We ran r2SCAN+rVV10 on a lone Si ad-atom directly on TiN(100), with no layer in between (remark: not checked against measurements; the program warned about an electronic state) and found that its adsorption energy referenced to the isolated gas-phase atom (negative if bound) is -4.235 eV. We ran CCSD(T)//ωB97X-D3(BJ) on dissociative electron ionisation of an isolated HfCl3Br molecule giving neutral HfCl3, Br⁺ and 2 outgoing electrons (remark: not checked against measurements) and found that its thermodynamic threshold (T = 0 K) is 16.18 eV. When a Zn atom (bonded to 4 O; 3.57 Å from the defect) at interstitial H (charge -1; as a hydroxyl; nearest metals Zn at 2.2 Å, Zn at 2.4 Å, Zn at 2.4 Å, Ga at 2.6 Å and In at 2.9 Å) in amorphous mixed oxide of indium, gallium and zinc in the atomic proportions 1:1:4 is calculated with DFT (r2SCAN) (remark: not checked against measurements; a learned potential made the glass; it may ionize in a larger cell; metals trap two of the electrons, and in HSE06 such forms are almost never as stable as charge +1; without the cell's charged background, about 0.2 eV higher per unit of positive charge; with the core hole its sign may differ), the initial-state zinc 1s core-electron binding energy minus its mean value in the film without defects is -0.18 eV and the initial-state chemical shift of the Zn 1s XPS binding energy from the same atom's defect-free value is -0.01 eV. We ran RPBE on cobalt incorporated on the scandium sublattice (Co_Sc) in L12 scandium trialuminide (remark: not checked against measurements) and found that its relaxation volume ΔV_rel is -6.3 Å³, its local moment of the impurity atom is 0.0 μ_B, its defect-induced change in total magnetic moment is 0.0 μ_B, its min. slope of formation energy vs. (001) in-plane biaxial tensile strain across orientational variants of the defect is 23 meV/%, its (dE_f/dε_∥)_max over orientations, (001) biaxial strain, tension positive is 106 meV/% and its lowest slope of formation energy vs. tensile strain among defect orientations, uniaxial stress along [100] is -25 meV/%. We ran DFT (r2SCAN) on lanthanum incorporated on the tin sublattice (La_Sn) in rutile stannic oxide and found that its QTAIM charge of the La atom with the defect in the -1 charge state is 2.17 e. When the dissociation of adsorbed Co(CH2CHCH2) into adsorbed Co and adsorbed CH2CHCH2 on the mixed Al/Co-terminated CoAl(110) surface is calculated with optB88-vdW//rev-vdW-DF2 (remark: the same calculation in rev-vdW-DF2 missed its lab check; the program warned about an electronic state; the saddle has no imaginary mode on a rigid slab), the activation barrier relative to the adsorbed reactant is 0.74 eV. We ran LAK on r2SCAN geometries on a Zn atom (bonded to 5 O at 1.93 to 2.28 Å) in amorphous mixed oxide of indium, gallium and zinc in the atomic proportions 2:1:1 (melt-quench model no. 3, without defects) (remark: such values missed their lab check; a learned potential made the glass) and found that its C_Q(⁶⁷Zn) is -20.2 MHz. When Sn on Hf's site in HfSiO4 (I41/amd) (in its lowest form at each charge) is calculated with DD-r2SCAN (remark: not checked against measurements), the charge-state +1 relaxation volume, Fermi level pinned to the valence band edge is -0.4 Å³ and the V_rel (q = +1, EF = CBM) is 3.5 Å³. When the tetragonal (P42/nmc) phase of Hf0.5Zr0.5O2 doped with Sc on 6.25% of cation sites, with 1.56% of the O sites vacant for charge compensation (-3% biaxial strain relative to the polar phase's (111) plane, lowest-energy orientation for this phase, one Hf15Zr15Sc2O63 SQS cell) is calculated with DFT (LDA) (remark: the same calculation in r2SCAN+rVV10 missed its lab check; the tetragonal cell is distorted, and is tetragonal only on average), the energy relative to the polar orthorhombic Pca2_1 film is -30.2 meV per formula unit. We ran DFT (r2SCAN) on 4H-SiC (P63mc) with Al on 0.781% of the Si sites (3.8×10²⁰ cm⁻³) (periodic array of neutral dopants, site beside 4 C (hexagonal), at the undoped r2SCAN lattice, site symmetry 3m, no spin-orbit coupling) (remark: the same calculation in HSE06 missed its lab check; another form is close in energy, and other methods may prefer it) and found that its calculated bandgap shift of the undoped host with the same number of holes and a uniform compensating background is 0.010 eV, its Drude effective mass of the pure host with as many valence-band holes on a homogeneous negative background is 1.19 m₀ and its unscreened free-carrier plasma energy of the dopant-free host under p-type jellium doping to the same carrier concentration is 0.662 eV. When a vacancy of O next to a vacancy of O in InGaZnO4 (P2/m) (with its cations ordered, on the O site with 1 Ga + 3 In neighbours at a mean 2.15 Å and the O site with 1 Ga + 3 In neighbours at a mean 2.15 Å, net spin 1 μB at charge +3 and 0 μB at charge +2) is calculated with hybrid DFT (HSE06) (remark: one charge is never the lowest (negative U); such energies were too low in their lab check), the vertical emission energy for radiative electron capture at charge state +3 is 0.62 eV, the E_abs for electron photoemission to the conduction band from q = +2 (vertical) is 2.55 eV, the vertical emission energy for radiative capture of a hole by the defect in charge state +2 is 0.47 eV and the vertical excitation energy from the VBM to the defect level, initial charge state +3 is 2.39 eV. We ran rev-vdW-DF2 on dissociation of adsorbed H2O2 into 2 adsorbed OH on W(110) (remark: this method missed its lab check; no saddle, as the path falls straight to the products; a reactant or product has no intact minimum) and found that its top of the proposed energy profile, with the gas-phase reactant as the zero of energy is -2.49 eV.